Computed values

* titanium aluminide [P4/mmm], isolated 1.85 nm thick (111) slab, 8 atomic monolayers, 4-atom cell indexing: r2SCAN meta-GGA (remark: a lower magnetic state may have been missed; magnetic here, unlike the bulk, perhaps spuriously; functionals differ widely on its moments) Fermi-level DOS per atom 0.607 states/(eV atom)